At the r2SCAN molecular dynamics level, one impact of a neutral 25 eV Ar atom on bare MgO(100) (incident along the normal, aimed at a point 0.1 Å from the highest Mg atom, on a line that passes 0.10 Å from Mg at the top and 0.09 Å from O 2.1 Å below the top, slab at 0 K) (remark: not checked against measurements; one trajectory, not a mean) shows a polar emission angle of reflected argon, measured from the target normal of 8 degrees and an angle between the incoming and outgoing velocity vectors of the reflected argon of 172 degrees.